First-principles data

Calculations on an O atom (bonded to 1 In and 3 Zn at 1.92 to 2.07 Å) in amorphous InGaZnO4 of low density (5.24 g/cm³) (defect-free, quenched sample 3) with DFT-r2SCAN (remark: such values missed their lab check; a learned potential made the glass) yield a C_Q(¹⁷O) of 1.54 MHz and a quadrupolar asymmetry of 0.82.